crystal; case; functional; mean distance from C to 4 Si neighbours (for the defect's C, 64-site cell, one k-point) [Å]
Si; C on a lattice site, q = 0, point group Td; RPBE at r2SCAN's lattice; 2.027